Simulation summary

| compound | symmetry | system | theory | remark | result |
|---|---|---|---|---|---|
| PtPd$_{4}$Cu$_{4}$ (001) surface | I4/mmm | 7.4 Å film | HSE | - | vacuum work function 4.92 eV |
| Ti$_{2}$ZnO | Cmcm | - | HSE | doubtful: it includes the strain energy of another functional's geometry | heat of formation -1.35 eV/atom |
| Nb$_{6}$FeSn$_{2}$ | P31m | Ga$_\text{Sn}$, 1 in 6 | r²SCAN | - | length of lattice vector a 7.400 Å; lattice parameter c 3.403 Å; mean distance between the dopant and its 9 nearest neighbours 2.773 Å; relative change in mean atomic volume -1.411 % |
| HfPtPd$_{2}$ | Cmcm | - | GGA-PBEsol | - | electronic DOS in a window of about ±0.2 eV centered on the Fermi energy 0.236 states/eV per atom; shear modulus (VRH average) 89.49 GPa; Hill-averaged Young's modulus 236.4 GPa; ν$_{H}$ 0.321; longitudinal sound speed in the polycrystalline material 4.662 km s⁻¹; aggregate shear-wave velocity V$_{S}$ 2.395 km s⁻¹ |